First-principles data

DFT-HSE06 predicts that NaScP2O7 (P21/c, no. 14) has a high-frequency dielectric constant of 2.57, a refractive index of 1.60, a linear birefringence of 0.014, a reflectivity below the band gap of 0.054 and an electronic polarisability of 11.6 Å³ per formula unit.

HSE06 with spin–orbit coupling gives electrons in As2Se3 (R-3m, no. 166) a Seebeck coefficient S at T = 300 K and doping concentration 1e+18 cm⁻³ of -294 uV/K, a Seebeck coefficient S at T = 300 K and doping concentration 1e+19 cm⁻³ of -148 uV/K, a Seebeck coefficient S at T = 300 K and doping concentration 1e+20 cm⁻³ of -90 uV/K and a Seebeck coefficient S at T = 300 K and doping concentration 1e+21 cm⁻³ of -50 uV/K.

DFT-r2SCAN gives ordered Mg0.2Zn0.8O (P3m1, no. 156) a stiffness coefficient c11 of 209 GPa, a stiffness coefficient c12 of 124 GPa, a stiffness coefficient c13 of 108 GPa, a stiffness coefficient c33 of 205 GPa, a stiffness coefficient c44 of 40.8 GPa and a stiffness coefficient c14 of -0.4 GPa.

DFT-r2SCAN gives Sr7H12Br2 (P-6) (at 300 K) a median free path of the heat carriers of 28 nm, a median v_g of heat-carrying phonons of 2.2 km s⁻¹ and a median heat-carrier lifetime of 13 ps.

r2SCAN with spin–orbit coupling gives electrons in InAlSb2 (R3m) (remark: The undoped crystal's own electrons and holes change the coefficient by 10 μV/K or more up to 10¹⁸ per cm³ at 900 K, and the second set's often at heavier doping and lower temperature too. Those values hang on the gap, and on giving electrons and holes the same relaxation time. r2SCAN usually makes a gap too narrow. HSE06 gives these bands a gap of 0.91 eV) a Seebeck coefficient S at T = 300 K and doping concentration 1e+18 cm⁻³ of -365 uV/K, a Seebeck coefficient S at T = 300 K and doping concentration 1e+19 cm⁻³ of -205 uV/K, a Seebeck coefficient S at T = 300 K and doping concentration 1e+20 cm⁻³ of -83 uV/K and a Seebeck coefficient S at T = 300 K and doping concentration 1e+21 cm⁻³ of -33 uV/K.

DFT-r2SCAN gives Zn4O3S (I-42m, no. 121) a stiffness coefficient c11 of 159 GPa, a stiffness coefficient c12 of 113 GPa, a stiffness coefficient c13 of 113 GPa, a stiffness coefficient c33 of 147 GPa, a stiffness coefficient c44 of 60.9 GPa and a stiffness coefficient c66 of 61.0 GPa.

DFT-r2SCAN predicts that SrHf4(AsO4)6 (R-3) has a mean force-constant self-term for Sr of 80 N/m, a mean force-constant self-term for Hf of 398 N/m, a mean force-constant self-term for As of 823 N/m and a mean force-constant self-term for O of 286 N/m.

r2SCAN and HSE06 gives SrCaMnS3 (Cmcm, no. 63) a static ε_r of 10.6.

PBEsol+U predicts that CaRuO3 (P6322, no. 182) has a frequency of the highest polar LO mode of 674 cm⁻¹.

DFT-r2SCAN gives Mg2B24C (P-4n2, no. 118) a k²_max (thickness-shear mode) of 2.2 %, a maximum e_31,f of 0.64 C/m² and a maximum harvesting FOM (e_31,f)²/(ε_0ε_r) of 4.6 GPa.

DFT-HSE06 gives C16H6O8Pb2 (C2/m, no. 12) a high-frequency dielectric constant of 3.60, a refractive index of 1.90, a linear birefringence of 0.444, a reflectivity below the band gap of 0.096 and an electronic polarisability of 38.5 Å³ per formula unit.

DFT-r2SCAN predicts that ZnPt3O6 (Cmmm, no. 65) (for T = 600 K) has a 50% quantile of the κ_L-weighted phonon frequency distribution of 64 cm⁻¹ and a 90% quantile of the κ_L-weighted phonon frequency distribution of 239 cm⁻¹.